Simulation summary

We ran PBE on tin germanide (SnGe) (space group P6₃mc) and found that its shear modulus (Hill average) is 29.32 GPa, its Young's modulus (Hill average) is 72.53 GPa, its elastic constant C11 is 89.10 GPa, its elastic constant C12 is 29.50 GPa, its elastic constant C13 is 18.18 GPa and its elastic constant C33 is 103.8 GPa.

When HfZrO4 (space group C2/m) is calculated with PBE, the energy of formation is -3.39 eV/atom.

When intermetallic Pt₂Ni₃Cu₅ (space group C2/m) is calculated with PBE, the volume is 12.4 Å³/atom.

When indium gallium oxide (InGaO₃) (space group R3c) is calculated with r2SCAN, the hole mass (harmonic mean over directions) is 1.529 m_e.

When antifluorite magnesium silicide (in the Mg₂Ge lattice) is calculated with PW91, the lowest optical phonon at the zone centre (negative if imaginary) is 246.1 cm⁻¹.

When hafnium zirconium titanium sulfide (Hf₂ZrTiS₈) (space group P2/m) is calculated with HSE06, the calculated smallest direct gap is 1.283 eV.

When NbFeB (P-62m) is measured, a = 6.015, c = 3.222 Å (ZrNiAl type (ordered Fe2P), X-ray diffraction). When niobium iron boride (NbFeB) (space group P6̄2m) is calculated with PBE, the lattice constant a is 5.978 Å, the lattice constant c is 3.196 Å, the density is 8.035 g/cm³ and the mean distance to the nearest neighbour is 2.273 Å.

We ran PBE on PtNi3Si4 (space group Pm) (on the lattice of PtNi3Ge4) and found that its density of states within about 0.2 eV of the Fermi level is 0.343 states/eV per atom.

When AuHgSn8 (space group C222) (-0.8% uniaxial strain along [100]) is calculated with PBE, the lattice constant a is 6.700 Å, the lattice constant b is 12.07 Å, the lattice constant c is 6.735 Å, the density is 8.216 g/cm³, the mean distance to the nearest neighbour is 2.930 Å and the shortest distance from Hg to its first shell of neighbours is 3.015 Å.

We ran r2SCAN on L10 NiCu (biaxially strained by -0.8% in the (001) plane) and found that its volume is 10.8 Å³/atom.

When Ga₂PAs (space group P3m1) is calculated with GFN1-xTB (tight binding), the bulk modulus is 63 GPa.

When K₂Au₂GeSe₄ (space group Fddd) is calculated with SevenNet-l3i5+D3(BJ) (machine-learned potential) (remark: without LO-TO splitting), the top optical phonon is 253 cm-1.

When zirconium silicon telluride (space group P4/nmm) is calculated with LDA (remark: doubtful), the density of states within about 0.2 eV of the Fermi level is 0.101 states/eV per atom.

We ran r2SCAN on cubic SrHfO3 (space group Pm-3m) (at 12 GPa) and found that its volume is 13.1 Å³/atom.

When L12 ScIn₃ is calculated with rSCAN, the density of states within about 0.2 eV of the Fermi level is 0.488 states/eV per atom.

We ran PBEsol on cupric oxide (space group P4₂/mmc) (under uniaxial strain of +1.2% in the [001] direction) and found that its density of states within about 0.2 eV of the Fermi level is 0.559 states/eV per atom and its mean Fermi velocity is 2.973 10⁵ m/s.

We ran BLYP on palladium silicide (space group Fm3̄m) (+1.5% equibiaxial strain in (001), other strain components zero) (remark: without LO-TO splitting) and found that its top optical phonon is 249 cm-1.

When In8SeS4Te3 (space group Cmm2) (-0.75% uniaxial strain along [001]) is calculated with PBEsol, the volume is 26.9 Å³/atom.

When intermetallic Pt₅CoAl₆ (space group Cmmm) is calculated with PET-OMat-S (machine-learned potential) (remark: without LO-TO splitting), the top optical phonon is 375 cm-1.

When magnesium cadmium tungsten oxide (MgCdW₂O₈) (space group P2) is calculated with PBE (remark: doubtful), the hole mass (harmonic mean over directions) is 2.425 m_e.

When cobalt aluminate spinel is calculated with PBE, the net moment is 0.00 μB/atom.

We ran SevenNet-0 (machine-learned potential) on Al₄P₂AsSb (space group P4̄2m) (remark: without LO-TO splitting) and found that its top optical phonon is 374 cm-1.

When V6PtPd (space group P4/mmm) (+0.5% biaxial strain in the (001) plane) is calculated with PBE, the strain normal to the (001) plane is -0.723 %.

We ran PBEsol on calcium cobalt zirconium oxide (CaCo₂ZrO₆) (space group R32) (under an applied pressure of 1.5 GPa) and found that its change in volume is -0.688 %.

When GeBi3SbS7 (space group P3m1) (-2% biaxial strain in the (0001) plane) is calculated with rev-vdW-DF2, the mean electron mass is 0.23 m_e.

We ran PBEsol on lead iron tin oxide (PbFe₂SnO₆) (space group P4/mmm) (under an applied pressure of 1.5 GPa) and found that its density of states within about 0.2 eV of the Fermi level is 0.421 states/eV per atom, its spin polarisation near the Fermi level is 2.23 % and its largest spin moment on one atom is 2.698 μB.

When copper lead oxide (Cu₂PbO₂) (space group C2/c) (+1.12% [001]/[010] shear strain) is calculated with r2SCAN, the energy relative to the unstrained cell is 0.132 meV/atom and the shear stress is 0.240 GPa.

When chromium aluminum nitride (Cr₃AlN) (space group Pm3̄m) is calculated with r2SCAN, the calculated band gap is 0.00 eV.

When barium aluminum zirconium oxide (BaAl₂ZrO₆) (space group R32) is calculated with SCAN, the calculated band gap is 3.52 eV.

We ran PBEsol on antiperovskite Ti3InC (space group Pm-3m) and found that its density of states within about 0.2 eV of the Fermi level is 0.674 states/eV per atom.

We ran PBEsol on WC-type molybdenum mononitride (+2% axial strain along [11̄00] at fixed cross-section) and found that its mean distance to the nearest neighbour is 2.175 Å, its shortest distance from Mo to its first shell of neighbours is 2.175 Å and its longest distance from Mo to its first shell of neighbours is 2.190 Å.

When GeZnO₂ (space group P4mm) is calculated with rVV10, the calculated band gap is 1.53 eV.